First-principles data

ordered Ti0.5Zr0.5O2 [R-3m], at 20 GPa / r²SCAN / change in volume -6.483 %
TiLaNO2 [Pmma], on the lattice of LaZrNO2 / r²SCAN / mean electron mass 0.51 m_e